DFT results

crystal & functional & shortest bond from adsorbate N to surface Pt [Å] & C-N bond length within the adsorbate [Å] \\
\hline
HN(CH3)2/Pt(111) adsorption system & rev-vdW-DF2 & 2.15 & 1.48 \\